Simulation summary

With r2SCAN on HSE06 geometries, we obtain for a defect pair of substitutional germanium on the aluminum site and the aluminum vacancy in w-aluminum nitride (charge 0, spin 1, about C1 symmetry, nucleus: Al with 4 N at 1.87 to 1.92 Å, 4.59 Å from the atom with the most spin) an aluminum-27 nuclear quadrupole coupling eQV_zz/h of 5.90 MHz and a spin-up minus spin-down electron count in the atom's Voronoi cell of -0.005 electrons.
Calculations on a defect pair of substitutional carbon on the aluminum site and substitutional calcium on the aluminum site in α-alumina (charge +1, spin 1/2, about C1 symmetry, nucleus: Al with 6 O at 1.80 to 2.00 Å, 1.8 Å from the atom with the most spin) with r2SCAN on HSE06 geometries (remark: a lower, rearranged state exists) yield an aluminum-27 nuclear quadrupole coupling eQV_zz/h of -6.09 MHz and a spin-up minus spin-down electron count in the atom's Voronoi cell of -0.004 electrons.